First-principles data

r2SCAN predicts that the ScRu–In₂AsP(001) interface has an interfacial energy σ of -0.83 J/m^2.